Compound, Case, Functional, Remark, Result
the aqueous cleavage of the Si-O bond of SiF3-OAl(OH)2(H2O) (a cluster model of a silicate of Al) by HF with H3O⁺, "3 further explicit waters, etchant at 1 mol/L, its parts already together, associative path", LC-ωPBE-D3(BJ)/SMD//B3LYP-D4, "this method missed its lab check; includes the metal's uptake of water; the metal may hold too few waters; forms with a further bridge, which can be much lower, were left out", "Gibbs energy of the third intermediate relative to the separated reactants (adduct, 25 °C) -66.2 kJ/mol; Gibbs energy of the fourth transition state relative to the separated reactants (2 H transfers, 25 °C) -60.7 kJ/mol; Gibbs energy of the fourth intermediate relative to the separated reactants (adduct, 25 °C) -77.1 kJ/mol; Gibbs energy of the fifth transition state relative to the separated reactants (Si-O breaks, 25 °C) -25.7 kJ/mol; Gibbs energy of the product complex relative to the separated reactants (25 °C) -45.1 kJ/mol"
H3PO4-mediated Ta–O bond scission in the Ta2O5 model cluster TaO(OH)2-OTaO(OH)2 in water, "4 extra explicit H2O, [etchant] = 1 M, incoming ligand coordinates to the metal first", PBE0-D3(BJ)/SMD//B3LYP-D4, "this method missed its lab check; includes the metal's uptake of water; the metal may hold too few waters; forms with a further bridge, which can be much lower, were left out", "Gibbs energy of the third intermediate relative to the separated reactants (with the bond whole and a new group other than water on the metal, 25 °C) -82.0 kJ/mol; Gibbs energy of the fourth transition state relative to the separated reactants (Ta-O breaks, 25 °C) -48.5 kJ/mol; Gibbs energy of the product complex relative to the separated reactants (25 °C) -68.8 kJ/mol"
the aqueous cleavage of the Si-Si bond of SiH2(NH2)-SiH3 (a cluster model of silicon-rich nitride) by HF2⁻, "3 further explicit waters, etchant at 1 mol/L, associative path", ωB97M-V/SMD//B3LYP-D4, this method missed its lab check, "Gibbs energy of the third intermediate relative to the separated reactants (with the bond broken and a new group on the center, 25 °C) -8.7 kJ/mol; Gibbs energy of the fourth transition state relative to the separated reactants (H transfer, 25 °C) 11.4 kJ/mol; Gibbs energy of the product complex relative to the separated reactants (25 °C) -130.9 kJ/mol"
the aqueous cleavage of the Si-O bond of Si(OH)F2-OSiH3 (a cluster model of SiO2) by water, "4 further explicit waters, in pure water, associative path", ωB97M-V/C-PCM//B3LYP-D4, this method missed its lab check, "Gibbs energy of the third intermediate relative to the separated reactants (adduct, 25 °C) 46.3 kJ/mol; Gibbs energy of the product complex relative to the separated reactants (25 °C) 24.1 kJ/mol"